First-principles data

C11H21AlO6 in P-1 was studied in r²SCAN+rVV10, where its electron density of states mass equals 11 m_e, its effective density of conduction states at 300 K equals 8.6e+20 per cm³, its distance to the next conduction band equals 0.00 eV, its hole mass equals 11 m_e, its hole density of states mass equals 9.5 m_e and its effective density of valence states at 300 K equals 7.4e+20 per cm³.
Within r²SCAN, YGa6Al5 in No. 65 is found to have a mean Bader basin volume (Y) of 15.8 Å³, a mean Bader basin volume (Ga) of 20.0 Å³ and a mean Bader basin volume (Al) of 15.2 Å³.
CdGaCl5 in No. 15 was studied in r²SCAN+rVV10, where its formation energy equals -1.36 eV per atom.
Within r²SCAN, MgZrTi2C in No. 123 is found to have a nearest neighbours (Ti–C) of 2.14 Å, a nearest neighbours (Zr–C) of 2.28 Å and a nearest neighbours (Mg–Zr) of 3.03 Å.
Within r²SCAN, Zr2Cu3Ga in Fmmm is found to have a mean Bader charge (Zr) of 1.41 e, a mean Bader charge (Cu) of -0.71 e and a mean Bader charge (Ga) of -0.68 e.
PtAu2Sn2Sb2 in No. 12 was studied in r²SCAN, where its electrons per atom (filled shells, Pt 5d) equals 9.0, its band centre from the Fermi level (filled shells, Pt 5d) equals -3.97 eV, its electrons per atom (filled shells, Au 5d) equals 9.6, its band centre from the Fermi level (filled shells, Au 5d) equals -5.24 eV, its electrons per atom (filled shells, Sn 5s) equals 1.7 and its band centre from the Fermi level (filled shells, Sn 5s) equals -7.23 eV.
Ba2IrPdAl4 in No. 38 was studied in r²SCAN (remark: metallic, and in good metals electrons carry most of the heat), where its bulk over shear modulus equals 1.99, its longitudinal sound speed equals 4.10 km/s, its transverse sound speed equals 2.25 km/s, its mean sound speed equals 2.51 km/s, its Debye temperature equals 257 K and its minimum lattice thermal conductivity equals 0.57 W/(m K).
Li3La3PbSn2 in No. 189 was studied in HSE06, where its theoretical band gap with spin-orbit coupling equals 0.00 eV.
Within r²SCAN, Zr3In in No. 223 is found to have a formation energy of -0.28 eV per atom.
Within r²SCAN+rVV10, Ba8RhIr2 in C2/m is found to have a net spin moment (with spin-orbit coupling) of 0.69 μB per formula unit.
Within r²SCAN, FeNi6Pt in No. 187 is found to have a volume of 11.4 Å³ per atom.
YRuSn2 in No. 63 was studied in r²SCAN, where its field gradient Vzz (Y) equals -7.32 ×10²¹ V/m², its field gradient's asymmetry (Y) equals 0.82, its field gradient Vzz (Ru) equals 5.88 ×10²¹ V/m², its field gradient's asymmetry (Ru) equals 0.22, its quadrupole coupling size (Ru) equals 65.4 MHz and its highest NQR line (Ru) equals 19.4 MHz.
Within HSE06, AgVF5 in No. 15 is found to have a theoretical least direct gap of 2.36 eV.
CuMnF6 in No. 2 was studied in r²SCAN+U, where its electrons per atom (filled shells, Cu 3d) equals 9.0, its band centre from the valence band top (filled shells, Cu 3d) equals -3.00 eV, its electrons per atom (filled shells, Mn 3d) equals 4.6, its band centre from the valence band top (filled shells, Mn 3d) equals -4.24 eV, its electrons per atom (filled shells, F 2p) equals 5.6 and its band centre from the valence band top (filled shells, F 2p) equals -2.98 eV.
Zr2NbZn6 in No. 191 was studied in r²SCAN, where its mean interband ε2 from 800 to 2500 nm equals 26.
V5Mo4Al in No. 123 was studied in r²SCAN, where its width of hyperbolic range equals 0.00 eV and its mean interband ε2 from 800 to 2500 nm equals 71.